Task: estimate the ωB97M-V//ωB97X-D3(BJ) result for the gas-phase dissociation CuCl(PH3)⁻ → Cu(PH3)⁻ (as loosely held pieces) + Cl (remark: not checked against measurements).
Answer: reaction energy for dissociation at 0 K 4.26 eV

Q: What does HSE06 ΔSCF on r²SCAN geometries give for Ag on Hf's site in monoclinic HfO2 (space group P21/c) (charge -1, atom: O with 1 Ag at 1.96 Å and 2 Hf at 2.03 to 2.16 Å, 2.0 Å from the defect) (remark: such values missed their lab check)?
A: The O 1s core-level shift relative to the same site in the perfect crystal is -0.21 eV and the O 1s core-level binding energy shift relative to the average over O sites in the perfect crystal is -0.47 eV.

Task: estimate the B2GP-PLYP-D3(BJ)//ωB97X-D3(BJ) result for the gas-phase dissociative electron attachment e⁻ + HfEt(NMe2)3 → Hf(NMe2)3⁻ + C2H5 (remark: not checked against measurements).
Answer: 0 K thermochemical threshold energy 3.01 eV

Task: estimate the r²SCAN+rVV10 result for the Si₄₄O₆₆ model of amorphous SiOₓ with x = 1.5 (sampled over 5 simulation boxes of 110 atoms) (remark: the glass is a bond-switching model).
Answer: density 2.21 g/cm³

Task: estimate the CCSD(T)//ωB97X-D3(BJ) result for the silyl-transfer reaction Zn(C₂H₅)₂ + SiH₄ → Zn(C₂H₅)(SiH₃) + C₂H₆ in the gas phase (remark: not checked against measurements; its basis overbinds saddles with such heavy atoms, so the barrier is probably too low).
Answer: Δ‡H at 298 K (singlet PES, referenced to separated reactants) 167.9 kJ/mol

Q: What does CCSD(T)//PBE0-D3(BJ) give for the gas-phase reaction InMe2(OiPr) + HF → InMeF(OiPr) + CH4 (remark: not checked against measurements)?
A: The reaction enthalpy ΔH_r at T = 298 K is -88.6 kJ/mol.

Task: estimate the harmonic transition-state theory on optB88-vdW//rev-vdW-DF2 result for the surface reaction WOCl₂_ads → WCl₂_ads + O_ads on single-crystal W(110) (remark: the same calculation in rev-vdW-DF2 missed its lab check on barriers; no saddle, as the path falls straight to the products).
Answer: log10 of the rate constant of the forward reaction in s⁻¹ at 200 °C 8.5, log10 of the rate constant of the forward reaction in s⁻¹ at 300 °C 9.1, log10 of the rate constant of the forward reaction in s⁻¹ at 400 °C 9.6 and log10(k_rev/s⁻¹) at 300 °C, per site at unit coverages 1.8

Q: What does r²SCAN give for the P_O defect in indium gallium zinc oxide (InGaZnO₄) (space group P2/m) (row-ordered Ga/Zn, charge state +1, at the O site coordinated by 2 Ga (1.90 Å) and 2 Zn (1.99–2.34 Å)) (remark: such values missed their lab check)?
A: The O 1s XPS binding energy shift from the pristine host (initial-state approximation, one atom 3.4 Å away from the defect center) is 0.18 eV, the O 1s XPS binding energy shift from the pristine host (initial-state approximation, one atom 3.5 Å away from the defect center) is 0.22 eV and the O 1s XPS binding energy shift from the pristine host (initial-state approximation, one atom 4.8 Å away from the defect center) is 0.76 eV.

Q: What does CCSD(T)//ωB97X-D3(BJ) give for gaseous TiF2Cl (name: chlorodifluorotitanium) (remark: not checked against measurements; spin-contaminated)?
A: The VEA is 1.09 eV.

Q: What does r²SCAN give for the Si_Ga–N_O center in beta-Ga₂O₃ (space group C2/m) (most stable geometry for each charge state) (remark: not checked against measurements)?
A: The relaxation volume of the defect with charge 0 is -3.1 Å3, the strain derivative of the formation energy in charge state 0 under tensile biaxial strain in the (001) plane is 31 meV/% and the formation energy change per unit tensile strain under [100] uniaxial stress, defect charge 0 is -22 meV/%.

Task: estimate the rev-vdW-DF2//r²SCAN+rVV10 result for the reaction OH* + PhPO3H2 → C6H6O3P* + H2O (PhPO3H2 = phenylphosphonic acid) on methylated amorphous SiO₂ with 2.8 Si-CH₃/nm² and 1.4 OH/nm² (model of SiOCH) (surface cell area 1.45 nm²) (remark: not checked against measurements; one patch of a glass that a learned potential made; the slab may have a lower form).
Answer: overall reaction energy, separated reactants to separated products -0.48 eV

Task: estimate the ωB97M-V//ωB97X-D3(BJ) result for the gas-phase dissociative ionization e⁻ + MoCp2(OMe)2 → MoCp(OMe)2 + Cp⁺ + 2 e⁻ (remark: not checked against measurements).
Answer: 0 K thermochemical threshold energy 10.54 eV

Q: What does rev-vdW-DF2 give for CH3CH2OH adsorbed on Mo(110) precovered with 10.7 F per nm² (1.12 nm² cell) (remark: the layer has a lower arrangement that the search missed)?
A: The nearest-neighbour O_ads–Mo_surf distance is 2.29 Å, the d_C–H of the adsorbed species is 1.10 Å, the internal C-C bond length of the adsorbate is 1.51 Å, the d_C–O of the adsorbed species is 1.49 Å and the d_O–H of the adsorbed species is 1.00 Å.

Task: estimate the rev-vdW-DF2 on r²SCAN+rVV10 geometries result for one Ta atom on a free-standing pristine PtSe₂ monolayer with the octahedral 1T structure (remark: the same calculation in r2SCAN+rVV10 missed its lab check; may not be converged).
Answer: binding strength at the deepest site, measured from the isolated atom (positive if bound) 7.39 eV and saddle-point energy for passing through, measured from the free-atom limit -6.28 eV

Task: estimate the HSE06 on r²SCAN geometries result for a Ga atom (bonded to 4 O at 1.83 to 1.89 Å) (the lower in coupling of 2 such) in amorphous Ga-Zn-O with Ga:Zn = 1:5 (pristine structure from quench run 2) (remark: such values missed their lab check; a learned potential made the glass; the sign means little, as η is near 1).
Answer: ⁷¹Ga quadrupolar coupling constant C_Q -14.1 MHz

Task: estimate the HSE06 result for the Crᵢ defect in alpha-As₂Te₃ (remark: this charge state isn't settled).
Answer: distance between Cr and its nearest neighbor Te in the +2 charge state 2.76 Å and distance between Cr and its nearest neighbor As in the +1 charge state 2.52 Å

Task: estimate the rev-vdW-DF2 result for a parallel bilayer of WS2 in AbA AbA stacking (under a vertical pressure of 0.5 GPa, sites lettered from the bottom, anions in capitals) (remark: not checked against measurements; sensitive to the choice of valence shells).
Answer: ΔE (ΔH under pressure) vs. AbA BcB stacking 84.25 meV per unit cell and interlayer spacing d (between the facing atomic planes) 3.570 Å

Q: What does DD-PBE0 on r²SCAN geometries give for an extra Sn atom in hydrogenated amorphous silicon nitride (SiN:H) with 20% H (charge 0, mean over cells) (remark: not checked against measurements; the glass is a bond-switching model; a lower path may be missing; the guest binds to a flaw of the glass in some cells)?
A: The E_m for migration 10 Å away from the lowest-energy site is 3.10 eV.

Q: What does ωB97M-V//ωB97X-D3(BJ) give for the polar dissociation of an isolated AlH₃(CO) molecule to AlH₃⁻ and CO⁺ by electron impact (remark: not checked against measurements)?
A: The 0 K thermochemical threshold energy is 14.35 eV.

Q: What does r²SCAN ΔSCF on HSE06 geometries give for a Si atom (bonded to 4 O at 1.61 to 1.65 Å; 6.4 Å into the amorphous SiO2 from the interface) in a stack of amorphous Al2O3 on amorphous SiO2 (remark: atoms' shifts narrowly missed their lab check; one small model of the interface; the frozen core made Si's shifts 12% too large in test molecules)?
A: The ΔE_B(Si 2p) referenced to the average line position inside the a-SiO₂ layer is 0.21 eV.

Q: What does HSE06 on r²SCAN geometries give for the (111) ESF in beryllium selenide (BeSe) (space group F4̄3m) (remark: not checked against measurements)?
A: The fault energy per unit area is 33.6 mJ/m².

Q: What does transition-state theory on optB88-vdW//r²SCAN+rVV10 give for tricarbonyl(trimethylenemethane)ruthenium adsorbed on a full inhibitor layer of ethanethiol (bound by EtSH → C2H5S* + ½ H2; 5.0 per nm²), less one molecule per cell, on clean TiN(100) surface (surface cell area 1.78 nm²) (remark: not checked against measurements; with estimated vibrations)?
A: The activation energy for molecular desorption from the Arrhenius equation at 250 °C is 1.17 eV, the log10 of the rate constant for non-dissociative desorption in s⁻¹ at 150 °C is 5.4, the log10 of the rate constant for non-dissociative desorption in s⁻¹ at 250 °C is 8.1 and the log10 of the rate constant for non-dissociative desorption in s⁻¹ at 350 °C is 9.9.

Q: What does r²SCAN on r²SCAN+rVV10 geometries give for a surface Ti atom (bonded to 7 Si, and to O of the adsorbate; level with the adsorbate-free surface's top heavy atom) beside intact adsorbed acetone on bare, unpassivated (001) surface of the C54 polymorph of TiSi₂ (coverage 0.64 × 10¹⁴ cm⁻²) (remark: the thin slab distorts; the surface is metastable, as it has a lower form)?
A: The ground-state q_Bader(Ti) is 1.30 e and the QTAIM charge of Ti in the presence of the core hole, including the hole's charge is 0.90 e.

Task: estimate the CCSD(T)//ωB97X-D3(BJ) result for dissociative electron ionisation of isolated AlBr₃(CO) (products: AlBr₃, CO⁺, 2 e⁻) (remark: not checked against measurements).
Answer: 0 K thermochemical threshold energy 14.44 eV

Q: What does r²SCAN + Boltzmann transport with a constant relaxation time give for primitive tetragonal YRh₄B₄ (DFT-r2SCAN optimised crystal structure) (remark: this method missed its lab check on Hall coefficients for a constant mean free path)?
A: The ordinary R_H (B ∥ a, B → 0, 295 K) is -0.654 ×10⁻¹⁰ m³/C, the normal Hall coefficient at 295 K in a weak magnetic field parallel to c (negative for n-type conduction) is -3.06 ×10⁻¹⁰ m³/C and the ordinary Hall effect (OHE) coefficient averaged over orientations at 295 K (weak field, negative for electrons) is -1.46 ×10⁻¹⁰ m³/C.

Q: What does r²SCAN+rVV10 on rev-vdW-DF2 geometries give for an ordered monolayer of the phosphonic acid C8H19O3P (R-PO(OH)2 → RPO3H* + H*, R = octyl, H* on a surface anion) on α-Al₂O₃ (surface orientation (0001), no adsorbates) (5.11 × 10¹⁴ molecules/cm², 1 per cell) (remark: this kind of calculation missed its lab check; such changes were mostly too negative; protons moved, so the layer isn't quite the equation's product; includes a rearrangement of the surface)?
A: The surface-dipole contribution to the work function change on coating (vacuum-level step, no band bending) is -0.08 eV.

Q: What does PBE0-D3(BJ)//ωB97X-D3(BJ) give for the gas-phase ion-pair formation e⁻ + HfH(NMe2)3 → Hf(NMe2)3⁺ + H⁻ + e⁻ (remark: not checked against measurements)?
A: The 0 K thermochemical threshold energy is 8.06 eV.

Q: What does B2GP-PLYP-D3(BJ)//ωB97X-D3(BJ) give for the gas-phase dissociation ZnMe(SMe) → ZnMe + SMe (remark: not checked against measurements)?
A: The ΔE_diss(0 K) is 3.35 eV.

Q: What does ωB97M(2)//PBE0-D3(BJ) give for the gas-phase reaction WO2Cl2 + HF → WO2FCl + HCl?
A: The reaction enthalpy ΔH_r at T = 298 K is 2.8 kJ/mol.

Task: estimate the PBEsol result for Ag_5 on unpassivated Ge(100) p(2×2) (buckled-dimer reconstruction) (lowest-energy isomer identified, without surface reaction) (remark: the same calculation in r2SCAN+rVV10 missed its lab check; may include a change of the surface itself).
Answer: E_b/n relative to isolated adatoms (positive = attractive) 0.52 eV

Q: What does r²SCAN-D4//ωB97X-D3(BJ) give for the gas-phase dissociative electron attachment e⁻ + H2S2 → HSS + H⁻ (parent molecule: disulfane) (remark: not checked against measurements)?
A: The 0 K thermochemical threshold energy is 2.25 eV.

Q: What does LDA on r²SCAN+rVV10 geometries give for a shorted FeCAP made of (001)-oriented Pca21 Hf₀.₅Zr₀.₅O₂ and Mo(110) electrodes (8 cation planes thick, ordered alloy, bcc Mo strained to fit the film, abrupt single-domain model, polarization counted from cubic fluorite, with Ti in place of all the outermost cations at its top interface) (remark: not checked against measurements)?
A: The ferroelectric modulation of the two-interface mean electron barrier (P↑ minus P↓) is 0.43 eV and the [E(P↑) − E(P↓)]/A is -0.60 J/m2.